First-principles data

α-cristobalite SiO2(101) with 4.9 single silanols per nm², C atom (in a molecule with no bond to the surface; bonded to 3 C and Ir) of intact adsorbed (1,5-cyclooctadiene)(ethylcyclopentadienyl)iridium, coverage 0.61 per nm² by r²SCAN+rVV10 -> shortest C-C bond distance 1.42 angstrom, largest bond length d(C–C) 1.50 angstrom, bonded C–Ir distance 2.29 angstrom, vertical offset Δz from the highest non-H atom of the pre-adsorption surface 2.4 angstrom